| crystal | system | functional | remark | result |
|---|---|---|---|---|
| low-density non-crystalline InGaZnO4 (mass density 4.75 g/cm³) | O atom (bonded to 1 In and 2 Ga; 2.99 Å from the defect) at interstitial H (charge +1; as a hydroxyl; nearest metals Ga at 2.4 Å, Zn at 2.6 Å, Ga at 3.2 Å, In at 3.2 Å and Ga at 3.4 Å) | r2SCAN | such values missed their lab check; a learned potential made the glass; includes a lasting rearrangement of the glass | electric quadrupole coupling constant C_Q of the O-17 nucleus 3.59 MHz; EFG asymmetry parameter η 0.43 |
| hydroxylated α-cristobalite SiO2(101) (single silanols, 4.9 OH/nm²) | C atom (in C12H14Hf; bonded to H, 2 C and Hf; one of 8 alike) of the adsorbed product of the step O-Hf(MeCp)2(OMe)* + H → O-Hf(MeCp)2* + MeOH (earlier: Hf(MeCp)2Me(OMe) binds at O-H and loses Me as CH4), coverage 0.61 per nm² | r²SCAN ΔSCF on r²SCAN+rVV10 geometries | its lab check passed, but had no case like this; the product may have lower forms | binding energy Eb of the carbon 1s level with respect to the vacuum level of the surface without adsorbates (calibrated to one measured line) 289.62 eV |